First-principles data

F on O's site next to Sc on Mg's site in MgO (Fm-3m) (in its lowest form at each charge) was studied in HSE06 (remark: the pair may not be bound; not checked against measurements), where its (+/2+) thermodynamic transition level above the valence band edge equals 5.53 eV, its pressure coefficient of ε(+2/+1) − EV equals -2 meV/GPa and its ∂(E_CBM − ε(+2/+1))/∂P equals 66 meV/GPa.

a carbon vacancy close to the interface between a SiO₂ overlayer and 4H-SiC(1-100) (3.8 Å into the 4H-SiC from interface 2, at a site bonded to 4 Si) was studied in HSE06 (remark: one site in one model; shallow levels aren't counted), where its favored charge state with the Fermi energy at the 4H-SiC VBM equals 2 e and its stable charge state at the CBM of 4H-SiC equals -2 e.

A Nb-for-Zr substitution in monoclinic zirconia (charge -1, spin 1, about C1 symmetry, nucleus: O with 3 Zr at 2.13 to 2.24 Å and 1 Nb at 2.21 Å, 2.21 Å from the atom with the most spin) was studied in PBEsol on HSE06 geometries, where its a_iso(¹⁷O) equals 1.01 MHz, its anisotropic ¹⁷O hyperfine coupling constant b (A∥ = a + 2b) equals -2.40 MHz, its ¹⁷O nuclear quadrupole coupling e²Qq/h equals -1.23 MHz and its site spin magnetisation (Voronoi-cell integration) equals 0.060 electrons.

a bilayer of H-WSeTe (Te-W-Se from the bottom) on H-WSeTe (Se-W-Te from the bottom) sliding from AbA BaB to AbA CbC stacking (sites lettered from the bottom, anions in capitals) was studied in rev-vdW-DF2 (remark: not checked against measurements), where its lattice constant set equal to that of the freestanding monolayer equals 3.414 Å.

A C atom (in C2H6N; bonded to 3 H and N; one of 2 alike) of the adsorbed product of the step Sn(NMe2)4 → Sn(NMe2)3* + NMe2* on bare Ge(100) in the p(2×2) buckled-dimer reconstruction (coverage 0.78 per nm²) was studied in r2SCAN on r2SCAN+rVV10 geometries (remark: the product may have lower forms), where its ground-state q_Bader(C) equals 0.42 e, its Bader charge of C with the core hole (hole charge included) equals -0.75 e and its screening electrons gained by the adsorbate with the core hole (Bader count, which overstates charge transfer) equals 0.18.

Within harmonic transition-state theory on r2SCAN+rVV10//rev-vdW-DF2, the reaction Al(CH3CH(CH2)CH3)2(Me-amd)* → Al(CH3CH(CH2)CH3)(Me-amd)* + CH3CH(CH2)CH3* on Al/Cu-terminated θ-CuAl2(101) (Me-amd: N,N'-dimethylacetamidinate) (remark: the same calculation in rev-vdW-DF2 missed its lab check on barriers) is found to have a decadic logarithm of the forward rate coefficient in s⁻¹ at 200 °C of 9.5, a decadic logarithm of the forward rate coefficient in s⁻¹ at 300 °C of 10.1, a decadic logarithm of the forward rate coefficient in s⁻¹ at 400 °C of 10.4, a log10 of the reverse reaction rate per site in s⁻¹ at unit coverages and 300 °C of 4.1 and a log₁₀ of the surface reaction probability per collision from the gas phase at 300 °C of 0.0.

Within r2SCAN+rVV10, antipolar orthorhombic (Pbca) Hf0.5Zr0.5O2 with Zn on 3.12% of the cation sites and compensating vacancies on 1.56% of the O sites (clamped to the polar phase's (001) plane at +2% biaxial strain, in its own lowest orientation, one quasi-random Zr16Hf15ZnO63 cell) is found to have an effective number of nearest neighbors of O of 3.4 and an average bond distance of O to its bonded neighbors of 2.148 Å.

A pair made of a Sc-for-Al substitution and an Al vacancy in aluminum nitride (charge 0, spin 3/2, about Cs symmetry, nucleus: Al with 4 N at 1.86 to 1.89 Å, 3.8 Å from the atom with the most spin, mean of 2 alike) was studied in DD-PBE0 on HSE06 geometries (remark: the isotropic part lacks core polarization), where its isotropic ²⁷Al HFCC equals -7.92 MHz and its ²⁷Al dipolar hyperfine coupling b (A∥ = a_iso + 2b) equals 0.43 MHz.